Computed values

Task: estimate the HSE06 ΔSCF on r2SCAN geometries result for an O atom (of a hydroxyl; neighbours Zn at 2.04 Å (which has 4 O), In at 2.17 Å (4 O), In at 2.35 Å (6 O); H at 1.004 Å; 1.0 Å from the defect) at an O vacancy holding two H (charge +2; as one H on metal and a hydroxyl; the missing O was bonded to 2 In and 2 Zn; nearest metals Zn at 2.0 Å, In at 2.1 Å, In at 2.6 Å, Zn at 3.0 Å and Zn at 3.0 Å) in amorphous oxide of In and Zn in the atomic ratio 1:2 (remark: a learned potential made the glass; without the cell's charged background, about 0.2 eV higher per unit of positive charge).
Answer: ΔBE(O 1s) relative to the O mean in the defect-free film 1.65 eV

Q: What does PBEsol ΔSCF on r2SCAN+rVV10 geometries give for an O atom (in CO; bonded to C) of reacted CO (inserted into a surface Si-N bond) on amorphous Si3N4 with 4.3 NH2 and 4.3 NH per nm² (coverage 0.86 per nm²) (remark: not checked against measurements; one small patch, and a learned potential made the glass; the surface is metastable, as it has a lower form; other products may be lower)?
A: The ΔBE(O 1s) vs. O bonded to C in CO(g) is -7.84 eV.

Task: estimate the HSE06 ΔSCF result for an O atom (bonded to 1 N at 1.54 Å and 2 Al at 1.79 to 1.80 Å; bonded to the added N; 4.3 Å into the amorphous Al2O3 from the interface) at an O vacancy with added N (charge +1; 5.2 Å into the amorphous Al2O3 from the interface) in a stack of bilayer of a-Al2O3 on top of a-In3GaZn2O8 (remark: atoms' shifts narrowly missed their lab check; one small model of the interface; includes a wider rearrangement of the stack; includes this model's interface dipole).
Answer: oxygen 1s binding energy minus its average over the interior of the amorphous In3GaZn2O8 lacking the defect 2.27 eV

Task: estimate the LAK ΔSCF on r2SCAN geometries result for an O atom (neighbours Ga at 1.90 Å (which has 3 O), Zn at 1.97 Å (4 O), In at 2.14 Å (5 O); 1.94 Å from the defect) at an O vacancy holding one H (charge -1; as H on metal; the missing O was bonded to 3 Ga; nearest metals Ga at 1.9 Å, Ga at 2.4 Å, Ga at 2.5 Å, Ga at 2.7 Å and Zn at 3.4 Å) in amorphous InGaZnO4 cooled from the melt at 3 K/ps (remark: not checked against measurements; a learned potential made the glass; it may ionize in a larger cell; metals trap two of the electrons, and in HSE06 such forms are almost never as stable as charge +1; without the cell's charged background, about 0.2 eV higher per unit of positive charge).
Answer: ΔBE(O 1s) relative to the O mean in the defect-free film -0.86 eV

Task: estimate the HSE06 ΔSCF on r2SCAN geometries result for an O atom (neighbours Ga at 1.84 Å (which has 4 O), Ga at 1.92 Å (4 O), Zn at 1.97 Å (4 O), Zn at 2.42 Å (5 O)) in amorphous Ga-Zn oxide (Ga:Zn = 1:2) (defect-free, quenched sample 1) (remark: not checked against measurements; a learned potential made the glass).
Answer: ΔBE(O 1s) relative to the O mean in the defect-free film 0.34 eV

Q: What does r2SCAN ΔSCF on HSE06 geometries give for an O atom (bonded to 2 Ga at 1.79 to 2.01 Å and 1 In at 2.14 Å; 3.7 Å from the defect's centre; 2.4 Å into the amorphous InGa3Zn2O8 from the interface) at an O vacancy (charge 0; 4.1 Å into the amorphous InGa3Zn2O8 from the interface) in a stack of amorphous HfO2 on amorphous InGa3Zn2O8 (remark: atoms' shifts narrowly missed their lab check; one small model of the interface; includes a wider rearrangement of the stack)?
A: The XPS binding-energy shift of O 1s from the same atom's defect-free value is -0.40 eV.

Q: What does LAK ΔSCF on r2SCAN geometries give for an O atom (neighbours Ga at 1.87 Å (which has 4 O), Zn at 2.07 Å (5 O), Zn at 2.10 Å (4 O), In at 2.36 Å (5 O); 3.22 Å from the defect) at an O vacancy holding two H (charge 0; as two H on metals; the missing O was bonded to 3 In and 1 Ga; nearest metals Ga at 1.9 Å, In at 2.3 Å, In at 2.6 Å, In at 2.6 Å and Ga at 3.3 Å) in non-crystalline In–Ga–Zn oxide with [In]:[Ga]:[Zn] = 2:1:2 (remark: not checked against measurements; a learned potential made the glass)?
A: The ΔBE(O 1s) relative to the O mean in the defect-free film is -0.12 eV.

Q: What does r2SCAN ΔSCF on r2SCAN+rVV10 geometries give for an O atom (bonded to C, and to 2 Mo of the surface) of intact adsorbed MeCHO on adsorbate-free Mo(110) (adsorbate coverage of 0.89 per nm²) (remark: not checked against measurements)?
A: The core-level O 1s binding-energy shift (relative to O bonded to C in gaseous MeCHO, after adding the adsorbate-free surface's work function) is -2.62 eV, the initial-state part of the O 1s shift (relative to O bonded to C in gaseous MeCHO, after adding the adsorbate-free surface's work function) is 1.54 eV and the final-state (screening) part of the O 1s shift (relative to O bonded to C in gaseous MeCHO, after adding the adsorbate-free surface's work function) is -4.16 eV.

Task: estimate the LAK ΔSCF on r2SCAN geometries result for an O atom (neighbours In at 2.04 Å (which has 6 O), In at 2.14 Å (5 O), In at 2.15 Å (7 O); 3.4 Å from the defect) at an O vacancy (charge 0; the missing O was bonded to 1 In and 2 Ga; nearest metals Ga at 1.4 Å, Ga at 1.6 Å, In at 2.6 Å, In at 3.8 Å and In at 3.9 Å) in amorphous oxide of In and Ga in the atomic ratio 1:1 (remark: not checked against measurements; a learned potential made the glass).
Answer: ΔBE(O 1s) relative to the O mean in the defect-free film -0.65 eV

Q: What does HSE06 ΔSCF on r2SCAN geometries give for a Ge-site vacancy (V(Ge)) in α-quartz GeO2 (P3121, no. 152) (charge -4, atom: O with 2 Ge at 1.75 to 1.92 Å, part of the defect) (remark: such values missed their lab check; an unsure alignment)?
A: The binding-energy shift of the O 1s photoemission peak from its position in the defect-free material is -3.40 eV.

Q: What does r2SCAN ΔSCF give for an O atom (of a hydroxyl; neighbours Zn at 2.07 Å (which has 4 O), In at 2.22 Å (5 O); H at 0.998 Å; 1.0 Å from the defect) at interstitial H (charge +1; as a hydroxyl; nearest metals Zn at 2.5 Å, In at 2.6 Å, Ga at 2.7 Å, In at 2.8 Å and Zn at 2.9 Å) in amorphous In-Ga-Zn oxide (In:Ga:Zn = 1:1:4) (remark: a learned potential made the glass; without the cell's charged background, about 0.2 eV higher per unit of positive charge)?
A: The ΔBE(O 1s) relative to the O mean in the defect-free film is 0.24 eV.

Task: estimate the HSE06 ΔSCF result for an O atom (bonded to 1 H at 1.04 Å, 1 C at 1.53 Å and 1 Si at 1.79 Å; bonded to the added H; 0.3 Å into the amorphous SiO2 from the interface) at interstitial H (charge +1; 0.5 Å into the amorphous SiO2 from the interface) in a stack of 4H-SiC(1-100)/SiO2 interface structure (remark: atoms' shifts narrowly missed their lab check; one small model of the interface).
Answer: XPS binding-energy shift of O 1s from the same atom's defect-free value 3.00 eV